{"formula": "MgTiSn(PO₄)₃", "sg": "#161", "xc": "r²SCAN+U", "quadrupole coupling size (Ti) [MHz]": 55.0, "highest NQR line (Ti) [MHz]": 11.8, "field gradient Vzz (Sn) [×10²¹ V/m²]": 0.65, "field gradient's asymmetry (Sn)": 0.00, "field gradient Vzz (P) [×10²¹ V/m²]": 1.93, "field gradient's asymmetry (P)": 0.70}
{"formula": "La₅AuSe₈", "sg": "#82", "xc": "r²SCAN+rVV10 shifted to the HSE06 gap", "calculated onset above band gap [eV]": 0.59, "onset of direct absorption at 10 per μm [eV]": 2.30, "direct absorption at 589 nm [per μm]": 0.00, "efficiency of an ideal solar cell 0.5 μm thick by direct absorption [%]": 13.7}
{"formula": "AgZn3", "sg": "Pmmn", "xc": "r²SCAN", "volume [Å³ per atom]": 15}
{"formula": "Y₂Os₂Ge₂B", "sg": "#12", "xc": "r²SCAN", "colour CIELAB (L*)": 70, "colour CIELAB (a*)": -2, "colour CIELAB (b*)": -4, "colour CIELAB (C*)": 4}
{"formula": "Cs₂CuF₄", "sg": "#64", "xc": "r²SCAN", "mean electron mass [electron masses]": 16.00}
{"formula": "ordered Ba₀.₅Sr₀.₅S", "sg": "#194", "xc": "r²SCAN+rVV10", "mean Bader charge (Ba) [e]": 1.44, "mean Bader charge (Sr) [e]": 1.53, "mean Bader charge (S) [e]": -1.48}
{"formula": "Na₈CeSi₆O₁₈", "sg": "#166", "xc": "r²SCAN", "field gradient Vzz (Ce) [×10²¹ V/m²]": -13.8, "field gradient's asymmetry (Ce)": 0.00, "field gradient Vzz (Si) [×10²¹ V/m²]": -4.48, "field gradient's asymmetry (Si)": 0.50}
{"formula": "Ta₄Nb₅Ru", "sg": "#123", "xc": "r²SCAN", "mean Bader charge (Ta) [e]": -0.07, "mean Bader charge (Nb) [e]": 0.30, "mean Bader charge (Ru) [e]": -1.21}